Computed values

PBE0-D3(BJ)//ωB97X-D3(BJ) run on the gas-phase dissociative ionization e⁻ + TeCl(SMe) → TeCl⁺ + SMe + 2 e⁻ (remark: not checked against measurements) finished: 0 K thermochemical threshold energy = 11.08 eV
ωB97X-D3(BJ) run on gaseous Mn(OAc)⁻, sextet, anion of: (acetato)manganese finished: vibrational zero-point energy = 1.376 eV, lowest harmonic frequency = 21 cm^-1, harmonic wavenumber of the highest-frequency mode = 3162 cm^-1
CCSD(T)//ωB97X-D3(BJ) run on gaseous GaMe2(NH2), name: amidodimethylgallium (remark: not checked against measurements; the ion is at best metastable) finished: EA_ad = -0.27 eV, E(neutral) − E(anion) at the anion's equilibrium geometry = 0.45 eV
ωB97M-V/SMD//B3LYP-D4 run on Si–N bond cleavage in Si(NH2)2F-NHSiH3 (silicon nitride cluster model) via acid hydrolysis with aqueous H3O⁺, plus 2 explicit H2O, etchant conc. 1 M, proceeding associatively (remark: this method missed its lab check) finished: Gibbs free energy of the third intermediate (adduct) relative to the separated reactants at 25 °C = -61.5 kJ/mol, Gibbs free energy of the fourth transition state (2 H transfers) relative to the separated reactants at 25 °C = -36.1 kJ/mol, Gibbs free energy of the fourth intermediate (adduct) relative to the separated reactants at 25 °C = -107.1 kJ/mol, G(TS5, Si–N cleavage) − G(separated reactants) at 25 °C = -89.9 kJ/mol, Gibbs free energy change from the separated reactants to the product complex at 25 °C = -117.5 kJ/mol
rev-vdW-DF2//r2SCAN+rVV10 run on OH-terminated amorphous SiO2 (4.1 OH nm⁻²), etch step (*O)2SiF2 + COF2(g) → (*O)SiF3 + *OCOF (COF2 breaking the Si-O back bond; once the site has reacted with 1 HF), cleavage of the 1.61 Å bond of the Si initially coordinated by F at 1.57 and 1.58 Å and O at 1.59 and 1.61 Å, cell area 1.45 nm² (remark: not checked against measurements; one patch of a glass that a learned potential made; one site of one small amorphous model; the surface is metastable, as it has a lower form) finished: adsorption energy of the pre-reaction complex (negative if exothermic) = -0.51 eV, product energy minus the sum of the isolated reactant energies = -0.51 eV, reaction energy from separated reactants to product at the most favorable site found = -0.77 eV
HSE06 (partly with r2SCAN force constants) + T-matrix and Boltzmann transport run on zinc-blende boron arsenide, As-site P (PAs), charge-neutral (remark: the same calculation in r2SCAN missed its lab check) finished: phonon thermal conductivity at 300 K and a defect density of 1 × 10¹⁷ cm⁻³ = 1610 W/m·K, κL at 300 K with 1 × 10¹⁸ defects/cm³ = 1460 W/m·K, lattice thermal conductivity κl (300 K, 1e19 defects/cm³) = 844 W/m·K, lattice contribution to the thermal conductivity at 300 K with 1 × 10²⁰ defects per cm³ = 277 W/m·K, lattice part of the thermal conductivity at 300 K with 1 × 10²¹ defects per cm³ = 102 W/m·K
scalar-relativistic Hartree-Fock run on two-atom system of uncharged K and Cd in free space, collision treated classically, repulsive wall only, lowest state found, as a function of relative translational energy (remark: not checked against measurements) finished: momentum-transfer cross section at 100 eV = 4.42 Å², momentum-transfer cross section at 300 eV = 2.58 Å², momentum-transfer cross section at 1000 eV = 1.37 Å², momentum-transfer cross section at 3000 eV = 0.677 Å²
r2SCAN run on layered hexagonal (held flat) AlN with B on 8.33% of the cation sites, with the dopants filling whole columns along c, stress-free, Al44B4N48 cell (remark: not checked against measurements) finished: lattice parameter a = 3.220 Å, c-axis length = 4.206 Å